Relaxed structures from a DFT study of these cases:
- bis(hexafluoroacetylacetonato)copper adsorbed on a full inhibitor layer of (dimethylamino)trimethylsilane (bound by SiMe3(NMe2) + H* → SiC3H9* + C2H7N; 0.7 per nm²) on methylated amorphous SiO2 (a model of SiOCH), with 2.8 Si-CH3 and 1.4 OH per nm²
- the reaction O-[C3H9Si]* + Cu(hfac)2 → O-Cu(hfac)* + [C3H9Si]hfac (Cu(hfac)2 = bis(hexafluoroacetylacetonato)copper) at a full inhibitor layer of (dimethylamino)trimethylsilane (bound by SiMe3(NMe2) + H* → SiC3H9* + C2H7N; 0.7 per nm²) on methylated amorphous SiO2 (a model of SiOCH), with 2.8 Si-CH3 and 1.4 OH per nm²
- the reaction O-H* + Cu(hfac)2 → O-Cu(hfac)* + Hhfac (Cu(hfac)2 = bis(hexafluoroacetylacetonato)copper) at a full inhibitor layer of (dimethylamino)trimethylsilane (bound by SiMe3(NMe2) + H* → SiC3H9* + C2H7N; 0.7 per nm²) on methylated amorphous SiO2 (a model of SiOCH), with 2.8 Si-CH3 and 1.4 OH per nm²

They can include metastable forms and reference structures, such as a clean host or a free molecule. Learned potentials proposed many of the starting structures, and made any amorphous part.

A slab (C17CuF12H30O60Si30, net moment 1 μB), relaxed in r2SCAN+rVV10 with the first 34 atoms held:
150
Lattice="12.0481 0 0 -0.1842 12.0409 0 0 0 30" pbc="T T F"
H 6.495 8.504 6
H 1.397 2.37 6.221
H 5.891 4.253 6.189
H 11.44 11.547 6.235
O 0.269 11.591 6.618
O 0.771 2.226 6.933
O 8.161 3.645 7.092
H 10.633 4.226 7.212
Si 6.606 3.958 7.436
Si 6.571 8.685 7.449
Si 0.771 0.764 7.654
O 7.192 10.182 7.744
H 2.94 4.14 7.884
Si 9.444 3.98 8.027
O 5.941 2.668 8.148
O 7.549 7.546 8.092
O 5.076 8.57 8.086
O 2.237 0.405 8.21
O 6.488 5.182 8.481
O 9.145 0.083 8.704
O 11.695 0.874 8.784
O 9.067 5.368 8.81
O 3.884 10.753 8.875
O 9.703 2.679 8.951
Si 7.654 6.183 8.968
Si 7.948 10.878 9.001
Si 3.326 0.06 9.346
Si 10.2 1.178 9.301
Si 4.285 9.267 9.312
O 8.806 9.659 9.647
O 2.968 8.441 9.835
O 6.863 11.426 10.101
O 5.329 9.28 10.562
O 2.308 11.819 10.685
Si 3.003 4.296 9.332
O 3 5.892 9.465
O 4.473 1.165 9.665
Si 5.362 2.521 9.666
O 4.373 3.746 9.987
O 1.794 3.596 10.16
O 7.305 6.477 10.513
Si 2.856 7.022 10.579
O 6.539 2.662 10.792
O 10.321 1.081 10.905
Si 9.213 9.49 11.213
O 1.42 6.793 11.3
O 10.695 10.02 11.505
O 11.733 3.233 11.573
O 4.15 7.025 11.571
Si 1.304 3.302 11.68
O 9.02 7.98 11.723
Si 7.09 11.475 11.711
Si 10.465 2.311 11.95
O 9.046 3.152 11.884
Si 7.676 7.102 11.95
Si 4.977 8.396 11.916
O 7.906 0.867 12.03
Si 7.568 2.433 12.024
Si 2.016 0.283 12.138
O 8.197 10.38 12.088
O 1.988 1.918 12.22
O 0.325 11.829 12.352
O 6.418 7.983 12.521
O 1.685 4.565 12.655
O 5.867 11.259 12.748
Si 1.165 6.115 12.757
Si 11.446 10.602 12.813
O 3.977 9.227 12.873
O 7.994 5.965 13.021
O 11.697 6.142 13.34
O 0.302 9.36 13.319
O 2.747 11.582 13.257
O 10.746 1.784 13.439
O 7.036 2.78 13.517
H 9.198 3.909 13.694
O 1.943 7.151 13.757
O 10.427 11.225 13.925
Si 3.365 10.254 13.965
Si 1.149 8.456 14.366
H 8.184 10.187 14.41
Si 5.958 11.275 14.413
Si 10.246 0.677 14.517
O 9.17 4.284 14.585
Si 8.485 5.77 14.565
O 8.665 0.929 14.697
O 6.13 0.769 14.911
Si 7.332 1.862 14.871
Si 11.28 6.476 14.917
O 9.694 6.816 14.939
O 2.295 9.462 14.915
H 1.774 0.805 14.994
O 4.546 10.679 14.963
C 7.325 10.236 15.073
H 6.966 9.221 15.243
H 1.445 2.488 15.405
H 6.231 5.386 15.412
O 0.073 7.822 15.395
H 11.326 4.145 15.663
C 7.074 6.012 15.709
H 6.741 7.051 15.674
C 1.637 1.498 15.826
O 10.929 0.912 15.934
H 0.809 4.97 16.021
C 11.77 5.079 16.008
H 7.671 10.652 16.02
F 3.778 4.378 16.176
H 2.584 1.54 16.363
C 7.346 2.738 16.479
H 8.248 3.327 16.619
H 6.473 3.373 16.616
H 7.324 5.791 16.748
H 0.403 10.522 16.698
Si 0.232 0.92 16.894
H 11.437 5.26 17.032
H 7.312 1.967 17.253
O 3.953 6.911 17.286
F 4.634 1.465 17.475
C 3.586 4.611 17.481
F 8.397 8.423 17.466
C 0.294 11.236 17.517
C 3.126 6.059 17.708
Cu 3.867 8.766 17.724
O 5.782 8.719 17.78
F 2.7 3.718 17.938
H 11.766 3.094 17.978
F 4.748 4.402 18.117
O 3.78 10.64 18.065
H 11.485 10.92 18.115
H 1.188 11.152 18.137
F 11.214 8.155 18.191
O 2.024 8.655 18.245
C 6.503 9.673 18.173
C 11.938 2.071 18.316
C 1.909 6.282 18.342
C 7.978 9.282 18.39
F 8.79 10.35 18.378
C 4.769 11.352 18.372
C 1.438 7.58 18.527
C 6.106 10.974 18.471
C 4.602 0.787 18.633
H 1.311 5.444 18.657
H 6.843 11.695 18.787
H 11.054 1.744 18.869
H 0.733 2.08 19.011
C 0.035 7.776 19.134
F 3.381 0.909 19.153
F 5.474 1.368 19.47
F 8.096 8.692 19.594
F 11.618 6.644 19.687
F 0.065 8.718 20.08

A slab (C17CuF12H30O60Si30, net moment 1 μB), relaxed in r2SCAN+rVV10 with the first 34 atoms held:
150
Lattice="12.0481 0 0 -0.1842 12.0409 0 0 0 30" pbc="T T F"
H 6.495 8.504 6
H 1.397 2.37 6.221
H 5.891 4.253 6.189
H 11.44 11.547 6.235
O 0.269 11.591 6.618
O 0.771 2.226 6.933
O 8.161 3.645 7.092
H 10.633 4.226 7.212
Si 6.606 3.958 7.436
Si 6.571 8.685 7.449
Si 0.771 0.764 7.654
O 7.192 10.182 7.744
H 2.94 4.14 7.884
Si 9.444 3.98 8.027
O 5.941 2.668 8.148
O 7.549 7.546 8.092
O 5.076 8.57 8.086
O 2.237 0.405 8.21
O 6.488 5.182 8.481
O 9.145 0.083 8.704
O 11.695 0.874 8.784
O 9.067 5.368 8.81
O 3.884 10.753 8.875
O 9.703 2.679 8.951
Si 7.654 6.183 8.968
Si 7.948 10.878 9.001
Si 3.326 0.06 9.346
Si 10.2 1.178 9.301
Si 4.285 9.267 9.312
O 8.806 9.659 9.647
O 2.968 8.441 9.835
O 6.863 11.426 10.101
O 5.329 9.28 10.562
O 2.308 11.819 10.685
Si 3.015 4.299 9.331
O 3.011 5.894 9.469
O 4.473 1.164 9.662
Si 5.366 2.515 9.669
O 4.384 3.746 9.989
O 1.803 3.6 10.152
O 7.306 6.464 10.517
Si 2.848 7.024 10.581
O 6.538 2.628 10.806
O 10.321 1.085 10.903
Si 9.206 9.482 11.212
O 1.406 6.794 11.29
O 11.731 3.254 11.542
O 10.686 10.026 11.475
O 4.133 7.034 11.584
Si 1.302 3.315 11.668
O 9.018 7.969 11.722
Si 7.093 11.465 11.714
Si 10.468 2.33 11.928
O 9.042 3.155 11.867
Si 4.966 8.403 11.918
Si 7.579 2.413 12.033
Si 7.671 7.096 11.951
Si 2.008 0.299 12.133
O 7.928 0.846 12.063
O 8.181 10.354 12.094
O 1.981 1.933 12.214
O 0.309 11.856 12.321
O 6.406 7.969 12.517
O 1.684 4.576 12.645
O 5.863 11.252 12.74
Si 1.153 6.121 12.752
Si 11.44 10.62 12.773
O 3.972 9.249 12.868
O 7.99 5.969 13.04
O 0.316 9.387 13.26
O 2.73 11.613 13.266
O 10.756 1.819 13.418
O 11.69 6.126 13.351
O 7.075 2.761 13.534
O 1.924 7.171 13.744
H 9.204 3.881 13.754
O 10.402 11.239 13.872
Si 3.355 10.28 13.96
Si 1.136 8.49 14.331
Si 5.971 11.239 14.405
Si 10.321 0.698 14.501
O 9.156 4.28 14.633
Si 8.498 5.774 14.574
H 7.056 9.103 14.671
H 8.279 10.365 14.682
O 8.767 0.999 14.829
O 6.218 0.724 14.909
Si 7.373 1.859 14.901
Si 11.296 6.499 14.926
O 2.276 9.489 14.894
O 9.703 6.811 14.958
C 7.28 10.11 15.027
O 4.538 10.702 14.955
O 0.026 7.893 15.341
H 6.19 5.615 15.45
O 11.224 0.877 15.804
H 11.348 4.214 15.83
C 7.127 6.074 15.765
H 6.967 7.153 15.851
H 0.872 5.016 15.979
C 11.84 5.158 16.064
H 7.28 10.106 16.119
F 3.377 5.836 16.404
C 7.22 2.775 16.48
H 6.345 3.425 16.486
H 8.104 3.364 16.713
H 7.378 5.678 16.751
H 0.547 10.478 16.919
H 11.628 5.416 17.105
H 1.545 11.925 17.096
H 7.077 2.034 17.268
F 1.998 7.278 17.254
H 9.554 10.617 17.3
Si 11.387 0.42 17.39
C 3.064 6.517 17.519
C 0.676 11.397 17.495
H 3.301 9.213 17.567
H 8.963 0.092 17.776
F 6.112 11.665 17.753
C 4.207 8.733 17.902
F 3.963 11.463 17.928
C 9.678 11.524 17.898
C 4.277 7.344 17.965
F 11.306 8.418 18.034
H 0.421 2.543 18.054
H 10.713 2.639 18.224
C 5.296 9.507 18.292
C 11.581 1.99 18.37
O 5.239 6.628 18.352
C 5.13 11.031 18.404
F 2.718 5.633 18.46
H 0.897 11.113 18.527
O 6.446 9.113 18.628
Cu 6.965 7.285 18.805
O 8.776 7.878 18.902
H 9.727 11.215 18.945
C 9.748 7.178 19.291
C 11.084 7.938 19.258
H 11.671 1.788 19.44
F 8.237 2.833 19.493
O 7.388 5.532 19.458
F 0.074 7.162 19.598
F 5.205 11.378 19.699
C 8.532 5.156 19.828
C 9.728 5.864 19.753
H 10.644 5.401 20.085
F 11.045 8.97 20.114
C 8.539 3.74 20.431
F 9.73 3.415 20.95
F 7.626 3.656 21.402

A slab (C17CuF12H30O60Si30, net moment 1 μB), relaxed in r2SCAN+rVV10 with the first 34 atoms held:
150
Lattice="12.0481 0 0 -0.1842 12.0409 0 0 0 30" pbc="T T F"
H 6.495 8.504 6
H 1.397 2.37 6.221
H 5.891 4.253 6.189
H 11.44 11.547 6.235
O 0.269 11.591 6.618
O 0.771 2.226 6.933
O 8.161 3.645 7.092
H 10.633 4.226 7.212
Si 6.606 3.958 7.436
Si 6.571 8.685 7.449
Si 0.771 0.764 7.654
O 7.192 10.182 7.744
H 2.94 4.14 7.884
Si 9.444 3.98 8.027
O 5.941 2.668 8.148
O 7.549 7.546 8.092
O 5.076 8.57 8.086
O 2.237 0.405 8.21
O 6.488 5.182 8.481
O 9.145 0.083 8.704
O 11.695 0.874 8.784
O 9.067 5.368 8.81
O 3.884 10.753 8.875
O 9.703 2.679 8.951
Si 7.654 6.183 8.968
Si 7.948 10.878 9.001
Si 3.326 0.06 9.346
Si 10.2 1.178 9.301
Si 4.285 9.267 9.312
O 8.806 9.659 9.647
O 2.968 8.441 9.835
O 6.863 11.426 10.101
O 5.329 9.28 10.562
O 2.308 11.819 10.685
Si 3.003 4.297 9.332
O 3.001 5.893 9.467
O 4.474 1.164 9.665
Si 5.362 2.52 9.667
O 4.372 3.745 9.987
O 1.793 3.601 10.161
O 7.304 6.477 10.513
Si 2.855 7.023 10.581
O 6.539 2.661 10.794
O 10.322 1.081 10.905
Si 9.215 9.489 11.211
O 1.421 6.793 11.305
O 10.699 10.016 11.494
O 11.733 3.234 11.576
O 4.149 7.028 11.575
Si 1.304 3.304 11.681
O 9.02 7.979 11.723
Si 7.093 11.474 11.711
O 9.048 3.152 11.885
Si 7.674 7.103 11.95
Si 4.976 8.399 11.917
O 7.908 0.866 12.031
Si 10.467 2.31 11.951
Si 7.57 2.432 12.026
Si 2.016 0.286 12.137
O 8.2 10.38 12.087
O 1.989 1.921 12.217
O 0.324 11.832 12.348
O 6.418 7.985 12.522
O 1.687 4.566 12.658
O 5.869 11.258 12.748
Si 1.167 6.115 12.763
Si 11.449 10.6 12.802
O 3.975 9.233 12.871
O 7.99 5.965 13.022
O 0.312 9.361 13.303
O 2.746 11.591 13.261
O 10.748 1.78 13.439
O 11.7 6.14 13.351
O 7.042 2.777 13.52
H 9.204 3.915 13.696
O 1.945 7.153 13.762
O 10.423 11.216 13.91
Si 3.366 10.26 13.965
Si 1.15 8.463 14.361
H 8.182 10.167 14.402
Si 5.962 11.271 14.413
Si 10.253 0.666 14.512
O 9.181 4.294 14.585
Si 8.488 5.776 14.564
O 8.674 0.926 14.704
O 6.139 0.764 14.913
Si 7.34 1.858 14.873
Si 11.278 6.492 14.923
O 9.691 6.83 14.933
O 2.295 9.468 14.912
H 1.857 0.948 14.999
O 4.548 10.68 14.963
C 7.328 10.228 15.07
H 1.322 2.6 15.309
H 6.964 9.216 15.255
H 6.242 5.378 15.424
O 0.069 7.842 15.392
H 11.319 4.176 15.715
C 7.08 6.012 15.714
H 6.738 7.048 15.675
C 1.615 1.663 15.788
O 10.951 0.878 15.925
C 11.761 5.116 16.043
H 7.683 10.653 16.009
H 0.8 5.006 16.069
F 3.784 4.44 16.236
H 2.534 1.843 16.343
C 7.35 2.738 16.479
H 6.461 3.349 16.624
H 8.237 3.35 16.609
H 0.667 10.634 16.689
H 7.337 5.799 16.752
Si 0.261 0.99 16.868
H 11.419 5.322 17.06
H 7.346 1.967 17.254
O 4.022 6.973 17.379
F 4.577 1.484 17.47
C 3.618 4.678 17.544
F 8.45 8.419 17.501
C 0.46 11.335 17.501
C 3.174 6.129 17.776
Cu 3.946 8.829 17.808
O 5.862 8.776 17.835
H 11.661 3.127 17.963
F 2.73 3.794 18.018
O 3.874 10.703 18.136
H 11.665 10.941 18.072
F 4.788 4.456 18.159
F 11.273 8.246 18.21
C 6.596 9.734 18.193
F 8.892 10.405 18.247
H 1.336 11.337 18.152
C 11.9 2.115 18.293
O 2.096 8.738 18.31
C 1.946 6.365 18.383
C 8.077 9.347 18.376
C 4.872 11.421 18.406
C 6.21 11.041 18.48
C 4.701 0.857 18.649
C 1.492 7.668 18.575
H 1.332 5.533 18.682
H 6.957 11.766 18.762
H 11.043 1.728 18.85
H 0.697 2.175 18.984
C 0.085 7.878 19.166
F 3.543 0.971 19.304
F 5.645 1.493 19.357
F 8.248 8.849 19.614
F 11.659 6.754 19.73
F 0.107 8.831 20.1

A slab (C7H28O56Si30), relaxed in r2SCAN+rVV10 with the first 34 atoms held:
121
Lattice="12.0481 0 0 -0.1842 12.0409 0 0 0 27.5" pbc="T T F"
H 6.495 8.504 6
H 1.397 2.37 6.221
H 5.891 4.253 6.189
H 11.44 11.547 6.235
O 0.269 11.591 6.618
O 0.771 2.226 6.933
O 8.161 3.645 7.092
H 10.633 4.226 7.212
Si 6.606 3.958 7.436
Si 6.571 8.685 7.449
Si 0.771 0.764 7.654
O 7.192 10.182 7.743
H 2.94 4.14 7.884
Si 9.444 3.98 8.027
O 5.941 2.668 8.148
O 7.549 7.546 8.092
O 5.076 8.57 8.086
O 2.237 0.405 8.21
O 6.488 5.182 8.481
O 9.145 0.083 8.704
O 11.695 0.874 8.784
O 9.067 5.368 8.81
O 3.884 10.753 8.875
O 9.703 2.679 8.951
Si 7.654 6.183 8.968
Si 7.948 10.878 9
Si 3.326 0.06 9.347
Si 10.2 1.178 9.301
Si 4.285 9.267 9.312
O 8.806 9.659 9.647
O 2.968 8.441 9.835
O 6.863 11.426 10.101
O 5.329 9.28 10.562
O 2.308 11.819 10.685
Si 3.018 4.298 9.33
O 3.013 5.893 9.47
O 4.473 1.164 9.662
Si 5.368 2.514 9.67
O 4.386 3.746 9.99
O 1.805 3.598 10.15
O 7.305 6.461 10.517
Si 2.848 7.024 10.58
O 6.534 2.621 10.815
O 10.326 1.089 10.903
Si 9.202 9.479 11.212
O 1.405 6.794 11.29
O 11.725 3.268 11.532
O 10.681 10.024 11.476
O 4.132 7.034 11.585
Si 1.297 3.317 11.664
O 9.019 7.966 11.719
Si 7.094 11.467 11.715
Si 10.467 2.34 11.921
O 9.038 3.159 11.866
Si 4.967 8.402 11.918
Si 7.581 2.409 12.039
Si 7.674 7.09 11.952
Si 2.003 0.295 12.132
O 7.94 0.844 12.065
O 8.174 10.347 12.097
O 1.961 1.929 12.213
O 0.314 11.829 12.332
O 6.407 7.963 12.516
O 1.684 4.575 12.643
O 5.864 11.272 12.744
Si 1.156 6.122 12.753
Si 11.43 10.605 12.782
O 3.977 9.252 12.868
O 8.002 5.966 13.039
O 0.264 9.354 13.295
O 2.734 11.619 13.261
O 10.764 1.827 13.409
O 11.698 6.128 13.362
O 7.084 2.75 13.546
O 1.93 7.172 13.74
H 9.211 3.89 13.758
O 10.393 11.242 13.871
Si 3.353 10.284 13.956
Si 1.133 8.477 14.348
Si 5.966 11.242 14.41
Si 10.343 0.706 14.494
O 9.164 4.285 14.638
Si 8.5 5.78 14.58
H 7.091 9.113 14.621
H 8.277 10.401 14.772
O 6.245 0.717 14.944
O 8.797 1.011 14.853
Si 7.395 1.857 14.915
Si 11.301 6.479 14.941
O 2.263 9.5 14.879
O 4.528 10.719 14.95
O 9.712 6.814 14.961
C 7.265 10.106 15.036
H 6.223 5.498 15.433
O 0.064 7.852 15.391
H 11.465 4.153 15.722
C 7.101 6.07 15.734
H 6.835 7.129 15.714
O 11.278 0.883 15.777
H 0.869 5.092 16.126
C 11.827 5.121 16.067
H 7.186 10.042 16.124
C 7.249 2.772 16.499
H 6.359 3.401 16.518
H 8.122 3.382 16.714
H 7.354 5.812 16.762
H 10.466 10.062 16.781
H 1.362 11.078 16.764
H 11.447 5.292 17.077
H 1.91 0.702 17.219
Si 11.525 0.284 17.303
H 7.136 2.023 17.287
H 9.195 11.102 17.435
C 1.09 11.884 17.449
C 10.25 10.831 17.528
H 11.687 2.52 18.337
H 10.021 1.938 18.356
C 11.062 1.637 18.494
H 10.39 10.381 18.514
H 1.332 11.552 18.462
H 11.185 1.32 19.532

A slab (C12CuF6H28O58Si30, net moment 1 μB), relaxed in r2SCAN+rVV10 with the first 34 atoms held:
135
Lattice="12.0481 0 0 -0.1842 12.0409 0 0 0 30" pbc="T T F"
H 6.495 8.504 6
H 1.397 2.37 6.221
H 5.891 4.253 6.189
H 11.44 11.547 6.236
O 0.269 11.591 6.618
O 0.771 2.226 6.933
O 8.161 3.645 7.092
H 10.633 4.226 7.212
Si 6.606 3.958 7.436
Si 6.571 8.685 7.449
Si 0.771 0.764 7.654
O 7.192 10.182 7.744
H 2.94 4.14 7.884
Si 9.444 3.98 8.027
O 5.941 2.668 8.148
O 7.549 7.546 8.092
O 5.076 8.57 8.086
O 2.237 0.405 8.21
O 6.488 5.182 8.481
O 9.145 0.083 8.704
O 11.695 0.874 8.784
O 9.067 5.368 8.81
O 3.884 10.753 8.875
O 9.703 2.679 8.951
Si 7.654 6.183 8.968
Si 7.948 10.878 9.001
Si 3.326 0.06 9.346
Si 10.2 1.178 9.301
Si 4.285 9.267 9.312
O 8.806 9.659 9.647
O 2.968 8.441 9.835
O 6.863 11.426 10.101
O 5.329 9.28 10.562
O 2.308 11.819 10.685
Si 3.017 4.3 9.324
O 3.039 5.896 9.435
O 4.468 1.162 9.656
Si 5.357 2.512 9.661
O 4.377 3.741 9.99
O 1.798 3.616 10.147
O 7.313 6.451 10.518
Si 2.86 7.014 10.554
O 6.523 2.61 10.789
O 10.316 1.104 10.909
O 1.4 6.777 11.223
Si 9.182 9.484 11.224
O 11.713 3.277 11.516
O 10.642 10.064 11.533
O 4.136 7.017 11.568
Si 1.281 3.322 11.656
O 9.012 7.968 11.731
Si 7.08 11.483 11.712
O 9.003 3.18 11.773
Si 10.425 2.388 11.907
Si 4.981 8.379 11.909
Si 7.57 2.444 12.013
Si 7.692 7.05 11.961
Si 1.989 0.296 12.129
O 7.902 0.864 12.113
O 8.147 10.353 12.1
O 1.955 1.935 12.205
O 0.292 11.861 12.357
O 6.413 7.92 12.518
O 1.654 4.588 12.637
Si 1.123 6.138 12.689
O 5.829 11.252 12.708
Si 11.367 10.68 12.839
O 3.988 9.225 12.86
O 8.043 5.895 13.019
O 11.648 6.174 13.252
O 2.717 11.594 13.252
O 10.701 1.913 13.416
O 0.176 9.432 13.404
O 7.019 2.837 13.489
O 1.881 7.204 13.669
Si 3.351 10.257 13.937
O 10.328 11.366 13.911
Si 1.097 8.484 14.343
Si 5.946 11.249 14.366
Si 10.254 0.836 14.523
Si 8.418 5.813 14.608
H 7.218 9.195 14.572
O 6.198 0.74 14.84
Si 11.269 6.464 14.843
H 8.288 10.56 14.806
O 8.727 1.216 14.943
Si 7.263 1.957 14.858
O 9.691 6.817 14.898
O 2.273 9.462 14.86
O 4.526 10.704 14.931
O 8.938 4.331 15.021
C 7.291 10.185 15.021
H 6.09 5.679 15.31
H 6.61 7.353 15.266
O 0.059 7.787 15.377
H 11.496 4.071 15.47
C 6.919 6.348 15.553
H 0.935 4.979 15.699
O 11.158 1.028 15.837
C 11.897 5.023 15.826
H 7.169 10.086 16.103
H 5.62 2.808 16.362
C 6.713 2.82 16.406
H 11.87 10.104 16.457
H 1.27 11.121 16.52
H 6.991 3.861 16.565
H 7.068 6.345 16.633
Cu 9.222 3.954 16.753
H 11.716 5.136 16.897
C 0.342 10.87 17.036
Si 11.489 0.307 17.296
H 6.99 2.221 17.277
H 9.3 10.948 17.436
O 9.363 5.677 17.604
H 1.303 1.82 17.782
H 0.611 10.416 17.994
C 9.699 11.765 18.044
H 9.128 0.508 18.095
C 0.359 1.592 18.283
O 9.315 3.003 18.35
H 11.849 2.525 18.378
F 10.621 7.862 18.702
C 9.418 5.844 18.848
F 8.459 7.997 18.774
H 9.852 11.375 19.053
C 9.52 7.33 19.238
H 0.592 1.234 19.288
C 9.313 3.518 19.505
C 9.387 4.865 19.84
F 8.137 1.698 20.423
F 10.293 1.694 20.643
C 9.206 2.474 20.627
F 9.574 7.503 20.566
H 9.405 5.156 20.877
F 9.086 3.039 21.834

A slab (C7H28O56Si30), relaxed in r2SCAN+rVV10 with the first 34 atoms held:
121
Lattice="12.0481 0 0 -0.1842 12.0409 0 0 0 27.5" pbc="T T F"
H 6.495 8.504 6
H 1.397 2.37 6.221
H 5.891 4.253 6.189
H 11.44 11.547 6.235
O 0.269 11.591 6.618
O 0.771 2.226 6.933
O 8.161 3.645 7.092
H 10.633 4.226 7.212
Si 6.606 3.958 7.436
Si 6.571 8.685 7.449
Si 0.771 0.764 7.654
O 7.192 10.182 7.743
H 2.94 4.14 7.884
Si 9.444 3.98 8.027
O 5.941 2.668 8.148
O 7.549 7.546 8.092
O 5.076 8.57 8.086
O 2.237 0.405 8.21
O 6.488 5.182 8.481
O 9.145 0.083 8.704
O 11.695 0.874 8.784
O 9.067 5.368 8.81
O 3.884 10.753 8.875
O 9.703 2.679 8.951
Si 7.654 6.183 8.968
Si 7.948 10.878 9
Si 3.326 0.06 9.347
Si 10.2 1.178 9.301
Si 4.285 9.267 9.312
O 8.806 9.659 9.647
O 2.968 8.441 9.835
O 6.863 11.426 10.101
O 5.329 9.28 10.562
O 2.308 11.819 10.685
Si 3.016 4.299 9.331
O 3.014 5.894 9.468
O 4.474 1.164 9.664
Si 5.369 2.515 9.671
O 4.383 3.744 9.991
O 1.801 3.607 10.155
O 7.303 6.467 10.514
Si 2.85 7.024 10.581
O 6.539 2.632 10.811
O 10.326 1.086 10.904
Si 9.203 9.482 11.212
O 1.409 6.789 11.293
O 11.729 3.255 11.55
O 10.682 10.03 11.47
O 4.135 7.033 11.584
Si 1.299 3.317 11.67
O 9.02 7.968 11.72
Si 7.093 11.467 11.715
Si 10.473 2.322 11.939
O 9.047 3.15 11.885
Si 7.673 7.094 11.949
Si 4.97 8.402 11.917
Si 7.58 2.412 12.039
Si 2.006 0.298 12.129
O 7.934 0.847 12.056
O 8.177 10.351 12.097
O 1.974 1.932 12.212
O 0.315 11.841 12.332
O 6.409 7.968 12.517
O 1.68 4.573 12.655
O 5.865 11.271 12.748
Si 1.154 6.122 12.757
Si 11.437 10.607 12.774
O 3.978 9.251 12.866
O 7.994 5.959 13.027
O 0.293 9.36 13.26
O 2.736 11.62 13.259
O 10.777 1.804 13.427
O 11.693 6.134 13.358
O 7.073 2.754 13.542
H 9.214 3.895 13.734
O 1.928 7.169 13.749
O 10.406 11.227 13.876
Si 3.357 10.283 13.952
Si 1.134 8.486 14.335
Si 5.963 11.249 14.414
Si 10.325 0.681 14.508
O 9.182 4.29 14.616
Si 8.496 5.774 14.567
H 7.066 9.116 14.672
O 8.77 0.988 14.808
H 8.273 10.391 14.755
O 6.221 0.728 14.941
Si 7.386 1.854 14.907
Si 11.284 6.512 14.93
O 9.692 6.828 14.942
O 2.266 9.501 14.875
O 4.526 10.719 14.95
C 7.264 10.12 15.051
H 2.281 1.24 15.222
H 1.322 2.721 15.215
H 6.235 5.432 15.43
O 0.045 7.885 15.368
C 7.093 6.039 15.721
H 6.791 7.088 15.683
H 11.364 4.225 15.812
O 11.16 0.821 15.854
C 1.739 1.943 15.859
H 0.846 5.086 16.084
C 11.806 5.182 16.086
H 7.208 10.094 16.142
H 2.474 2.415 16.516
C 7.28 2.757 16.499
H 6.367 3.35 16.568
H 8.139 3.396 16.68
H 1.149 10.83 16.654
Si 0.41 1.082 16.842
H 7.355 5.806 16.753
H 11.502 5.431 17.105
H 7.237 1.997 17.283
C 0.824 11.48 17.469
H 11.393 3.045 17.926
H 0.041 10.959 18.025
H 1.679 11.611 18.138
C 11.853 2.117 18.266
H 11.11 1.567 18.848
H 0.627 2.377 18.938
